First-principles data

At the r2SCAN level, a neutral Sb-on-Te antisite in USbTe (space group P4/nmm) (24-atom cell, from the pure elements) (remark: doubtful: it includes the strain energy of another functional's geometry) shows a formation energy E_f of 1.35 eV.
At the r2SCAN level, a neutral Pd monovacancy (V(Pd)) (site 1 of 5) in NbPd14Au (space group P4/mmm) (pure-element reservoirs, 32-atom supercell) shows a formation energy E_f of 1.63 eV.